Calculated properties

r2SCAN molecular dynamics run on rearranged form of bare monoclinic HfO2(001), then modified (O replaced by 2 F: 11.4 per nm²), recoil ejection of HfF from the surface, kick along the outward normal to the group HfF as a whole with ligands that it shared with its neighbours, which has 3 Hf-O, 3 Hf-F and 1 F-Hf bonds to the surface and whose Hf lies 1.41 Å below the highest atom, 1.06 nm² cell at 0 K, one trajectory after a recoil of 22.13 eV (remark: may be off, as the trajectory didn't conserve energy well) finished: change in potential energy ΔU at t = 12.87 fs = 2.57 eV, change in potential energy ΔU at t = 23.47 fs = 4.65 eV, change in potential energy ΔU at t = 37.64 fs = 6.64 eV, change in potential energy ΔU at t = 53.61 fs = 8.94 eV, change in potential energy ΔU at t = 71.78 fs = 9.27 eV, change in potential energy ΔU at t = 92.08 fs = 10.54 eV
r2SCAN molecular dynamics run on H-terminated Si(100)-(2×1) (one H per dimer atom), one impact of a neutral 50 eV Ar atom, incident along the normal, aimed at a point 0.1 Å from the middle of the widest gap between the top atoms, on a line that passes 1.91 Å from Si 1.2 Å below the top and 0.15 Å from Si 2.5 Å below the top, slab at 0 K, depths below the host's highest atom, negative above it (remark: one trajectory, not a mean) finished: change in potential energy ΔU at t = 0.8 fs = -0.02 eV, change in potential energy ΔU at t = 5 fs = 0.03 eV, change in potential energy ΔU at t = 9.2 fs = 0.19 eV, change in potential energy ΔU at t = 13.4 fs = 0.77 eV, change in potential energy ΔU at t = 17.6 fs = 2.84 eV, change in potential energy ΔU at t = 22 fs = 8.24 eV